Simulation summary

MACE-MPA-0 (machine-learned potential) gives AlMo2Ti3 in P4/mmm a lowest zone-center optical phonon frequency (negative if imaginary) of 96.28 1/cm.
DFT (LDA) predicts that CoMn2Ge in F-43m (at 4 GPa) has an electronic DOS in a window of about ±0.2 eV centered on the Fermi energy of 0.871 states/eV per atom, a ⟨vF⟩ of 1.296 10⁵ m/s, a spin polarisation in the vicinity of the Fermi level of 87.83 % and a highest spin moment of any atom of 2.384 Bohr magnetons.
DFT-PBEsol gives MnFe3Ni8 in Fmmm (remark: without LO-TO splitting) a highest phonon wavenumber at q = 0 (without LO–TO splitting) of 311 1/cm.
DFT-PBEsol gives GaZn2AgTe4 in I-42m a directionally averaged hole effective mass (harmonic mean) of 0.164 m_e.
PET-MAD-S 1.6 (machine-learned potential) predicts that Cu2SrGeSb2 in P-3m1 has a lowest zone-center optical phonon frequency (negative if imaginary) of -36.51 1/cm.
AM05 gives Sn6AuPd in R-3 an electronic DOS in a window of about ±0.2 eV centered on the Fermi energy of 0.444 states/eV per atom.
DFT-HSE06 gives KTe in Pbam (on the lattice of RbTe) a calculated E_gap of 1.47 eV.
PET-OMat-S (machine-learned potential) gives TiMnPdCd in Pmmm (+1.5% biaxial strain in the (010) plane) (remark: doubtful: it relaxed to a cell whose proportions differ from the given one's by over 8%) a volume per atom of 16.1 Å3/atom.